formula	symmetry	case	method	remark	result
aqueous reaction of the HF2⁻ ion with TaO(OH)2-NHTaO(OH)2 (a model cluster for the oxidised surface of tantalum nitride) that breaks the Ta–N bond	-	3 added explicit waters, c(etchant) = 1 mol/L, via initial addition of the new group to the metal	ωB97M-V/SMD//B3LYP-D4	this method missed its lab check; includes the metal's uptake of water; the metal may hold too few waters; forms with a further bridge, which can be much lower, were left out	electronic energy of the reactant complex relative to the separated reactants -195.4 kJ/mol; electronic energy of the first transition state relative to the separated reactants (Ta-F forms and H transfer) -162.1 kJ/mol; electronic energy of the intermediate relative to the separated reactants (with the bond whole and a new group other than water on the metal) -254.8 kJ/mol; electronic energy of the second transition state relative to the separated reactants (Ta-N breaks and H transfer) -175.5 kJ/mol; electronic energy of the product complex relative to the separated reactants -296.9 kJ/mol
the reaction Ni(CH2CHCH2)* → Ni(CH2CHCH)* + H* on Al/Ni-terminated NiAl(110)	-	-	RPBE//rev-vdW-DF2	this method puts whole depositions too far uphill	reaction energy (each species adsorbed separately) 0.95 eV
gas-phase dissociation PH2(OEt) → PH2 + OEt	-	-	ωB97M-V//ωB97X-D3(BJ)	not checked against measurements; a structure keeps a stray imaginary mode	bond dissociation energy at 0 K 3.37 eV
Al-incorporated HfO2/SiO2 on Si(001)	-	O atom (bonded to 1 Si at 1.60 Å and 1 Al at 1.80 Å with an angle of 141°; 0.7 Å into the amorphous HfO2 from the SiO2/HfO2 interface nearest the channel's upper face) in a stack	PBEsol ΔSCF on HSE06 geometries	atoms' shifts narrowly missed their lab check; one small model of the interface; includes this model's interface dipole	core-level O 1s binding-energy shift (relative to the mean line inside the amorphous SiO2 on the channel's upper face) -0.55 eV; initial-state part of the O 1s shift (relative to the mean line inside the amorphous SiO2 on the channel's upper face) -0.11 eV; final-state (screening) part of the O 1s shift (relative to the mean line inside the amorphous SiO2 on the channel's upper face) -0.44 eV
zinc blende AlN with Ca on 18.8% of the cation sites and compensating vacancies on 6.25% of the N sites	-	stress-free, one quasi-random Al39Ca9N45 cell	HSE06 on r2SCAN+rVV10 geometries	this method missed its lab check	calculated band gap (counting any defect levels) 2.21 eV
a-In-Zn-O (cation ratio In:Zn = 1:1)	-	In atom (bonded to 5 O and 1 H; to 5 O without the defect; 1.93 Å from the defect) at interstitial H (charge -1; as H on metal; nearest metals Zn at 1.8 Å, In at 1.9 Å, Zn at 2.0 Å, Zn at 3.0 Å and In at 3.1 Å)	HSE06 on r2SCAN geometries	such values missed their lab check, which had only other elements; a learned potential made the glass; it may ionize in a larger cell; usually not the lowest form at this charge	quadrupole coupling C_Q of ¹¹⁵In -133 MHz
O vacancy close to the Si(110)/SiO2 interface	-	d = 2.6 Å into a-SiO2 from interface 2, 2 Si nearest neighbors, E_F − E_V(Si) = 0, O2-molecule chemical potential	r2SCAN meta-GGA	one site in one model; not checked against measurements	formation energy (charge 0) 5.23 eV
a-InGaZnO4 obtained at a quenching rate of 3 K ps⁻¹	-	H atom (neighbours Zn at 1.74 Å (which has 4 O), In at 2.45 Å (5 O); nearest O at 2.28 and 2.50 Å) with the most spin in its sphere at interstitial H (charge 0; as H on metal; nearest metals Zn at 1.7 Å, In at 2.4 Å, Ga at 2.5 Å, Ga at 2.6 Å and In at 3.0 Å)	LAK on r2SCAN geometries	a learned potential made the glass; this form is never the stable one in HSE06	isotropic ¹H hyperfine coupling 956 MHz; principal ¹H hyperfine value (smallest in size) 955 MHz; principal ¹H hyperfine value (middle in size) 956 MHz; principal ¹H hyperfine value (largest in size) 959 MHz
Co(C2H4)Cl on Al/Co-terminated CoAl(110)	-	-	optB88-vdW//rev-vdW-DF2	the same calculation in rev-vdW-DF2 missed its lab check	formation energy (against Co(s), CH4(g), HCl(g) and H2(g)) 0.81 eV
reaction of TaF5 with HCOOH to form Ta(HCOO)F4 and HF in the gas phase	-	-	ωB97X-D3(BJ)	-	Ta-F distance (reacting bond in the first reactant) 1.85 Å; Ta-F Mayer bond order (reacting bond in the first reactant) 1.07; Hirshfeld charge on the Ta in the first reactant 1.04 e; H-O distance (reacting bond in the second reactant) 0.97 Å; H-O Mayer bond order (reacting bond in the second reactant) 0.95
uncharged aqueous species [B(C2H3O2)(OH)2]	-	trigonal planar, singlet, ligand bound by 1 carboxyl O; ligand, in any protonation state: acetate	ωB97M-V/SMD//B3LYP-D4 with no outer waters	-	Wiberg bond order from B to the ligand's carboxyl O 0.83; lowest Wiberg bond order from B to hydroxide 1.04; highest Wiberg bond order from B to hydroxide 1.05
oxygen-vacancy–hydrogen complex near the interface of an amorphous SiO2 film on amorphous InGaZnO4	-	z = 1.6 Å into amorphous SiO2, with z = 0 at interface 1	HSE06 hybrid DFT	one site in one model; the passivant doesn't stay bonded at the defect; an unsure charge correction; not checked against measurements	binding energy (positive if bound) relative to interstitial H 4.1 Å into the amorphous SiO2 (Fermi level at the VBM of amorphous InGaZnO4) 0.12 eV; binding energy (positive if bound) relative to interstitial H 4.1 Å into the amorphous SiO2 (Fermi level at mid-gap of amorphous InGaZnO4) 0.12 eV; binding energy (positive if bound) relative to interstitial H 4.1 Å into the amorphous SiO2 (Fermi level at the CBM of amorphous InGaZnO4) 0.12 eV
gas-phase reaction e + IrOF3 → IrOF2 + F⁺ + 2e	-	-	PBE0-D3(BJ)//ωB97X-D3(BJ)	not checked against measurements	thermochemical threshold energy at 0 K 20.26 eV
diamond-cubic Ge	#227	S at a substitutional site adjacent to the H interstitial (S_Ge–H_i), at the measured lattice, charge +1, atom: Ge with 1 S at 2.39 Å and 3 Ge at 2.43 to 2.47 Å, 2.4 Å from the defect	PBEsol ΔSCF on r2SCAN geometries	such values missed their lab check; one k-point can split like atoms by about 0.3 eV; less sure, as charge may have moved towards the hole	core-level Ge 2p binding-energy shift (relative to the perfect crystal) 0.60 eV
Co substituting for Si at the coincidence interface of B20 CoSi(001) with two sheets of graphene	-	substituting on the most open Si site, one antisite atom per 0.77 nm², matched at 4:15 surface cells, rotated by 15°, graphene strained by 0.8% and -3%	r2SCAN+rVV10	not checked against measurements; an idealized interface, with no sites tried inside the graphene; the host has moments that may be an artifact; the interface was relaxed in a higher electronic state	segregation energy from a substitutional site in bulk CoSi (negative if bound) -0.27 eV
aqueous deprotonation HSO4⁻ → SO4²⁻ + H⁺	-	ligand, in any protonation state: sulfate	PBE0-D3(BJ)/SMD//B3LYP-D4 with 12 explicit outer waters	the method's mean absolute error on like measurements is 1.6 log units	pKa at 25 °C 2.9
the aqueous cleavage of the Si-O bond of Si(NHSiH3)(OSiH3)(OH)-OSiH3 (a cluster model of silicon oxynitride) by water	-	3 further explicit waters, in pure water, associative path	PBE0-D3(BJ)/SMD//B3LYP-D4	this method missed its lab check; in ωB97M-V/SMD it lies below a neighboring minimum, so is no barrier from that side	Gibbs energy of the first transition state relative to the separated reactants (Si-O forms, 25 °C) 50.3 kJ/mol; Gibbs energy of the second transition state relative to the separated reactants (H transfer, 25 °C) 74.3 kJ/mol; Gibbs energy of the third transition state relative to the separated reactants (H transfer, 25 °C) 74.4 kJ/mol; Gibbs energy of the fourth transition state relative to the separated reactants (Si-O breaks, 25 °C) 75.4 kJ/mol
gas-phase dissociation Ta(NMe2)4⁺ → Ta(NMe2)3⁺ + NMe2	-	-	ωB97M-V//ωB97X-D3(BJ)	not checked against measurements	dissociation energy at 0 K 4.19 eV
[Pb(C2H2N3)(H2O)4]+ (solvent: water)	-	square pyramidal, singlet, ligand bound by 1 ring N; ligand, in any protonation state: 1,2,4-triazole	B3LYP-D4/C-PCM with 12 explicit outer waters	-	mean bond length from Pb to the ligand's ring N 2.438 Å; mean bond length from Pb to water 2.615 Å; number of hydrogen bonds donated to the outer waters 5; number of hydrogen bonds accepted from the outer waters 3
V_O defect in the interface region of a-Al2O3 on a-SiO2	-	1.4 Å deep in the a-SiO2 layer measured from interface 2, bonded to 1 Al and 1 Si	HSE06 hybrid DFT	one site in one model; a metastable level; not converged with the cell's size; this method missed its lab check	transition level above valence band of amorphous SiO2 (+1/0) 2.88 eV; transition level below conduction band of amorphous SiO2 (+1/0) 4.59 eV
Hf0.5Zr0.5O2:Y,Gd (P21/c monoclinic), Y on 3.12% and Gd on 3.12% of cation sites, compensating vacancies on 1.56% of O sites	-	zero external stress, random alloy modelled by one Hf15Zr15YGdO63 SQS	HSE06 on r2SCAN+rVV10 geometries	not checked against measurements; 4f levels left out	calculated band gap (counting any defect levels) 5.28 eV
clean (0001) surface of ruthenium	-	reaction TiCl4 → TiCl3* + Cl*, surface cell area 1.01 nm²	r2SCAN+rVV10	other bonds change too	Bader charge of the reacting Ru atom at the transition state -0.05 e; Bader charge of the reacting Ti atom at the transition state 1.60 e; Bader charge of the reacting Cl atom at the transition state -0.50 e
second transition state in the aqueous cleavage of the Sn-O bond of Sn(OH)3-OSn(OH)2CH3 (a cluster model of a tin-oxo resist) by HCl	-	3 further explicit waters, etchant at 1 mol/L, its parts already together, a path on which the metal first binds the new group; at this point: Sn-O breaks	ωB97M-V/SMD//B3LYP-D4	-	Sn-O Wiberg bond order (bond to the leaving group) 0.06; intrinsic atomic orbital charge on the central Sn 1.83 e; intrinsic atomic orbital charge on the leaving O -0.89 e
CH3CH2CH2CH2(a) → CH3CH2CH2CH(a) + H(a) on the Ni(111) facet	-	-	rev-vdW-DF2	not checked against measurements	reaction energy (each species adsorbed separately) -0.24 eV